Computed values

hybrid DFT (HSE06) predicts that ZnMgS2 [P4/mmm] has a calculated band gap E_g of 0.8 eV.
PET-OMat-S (machine-learned potential) predicts that ordered HgS₀.₇₅Se₀.₂₅ [Pmn2₁] has a shear modulus (VRH average) of 15.33 GPa, a Hill Young's modulus E_H of 41.45 GPa, a ν (Hill average) of 0.352, a polycrystalline longitudinal elastic wave velocity v_l of 3.037 km/s, a polycrystalline transverse sound velocity of 1.453 km/s and an elastic Debye temperature θ_D of 160.3 K.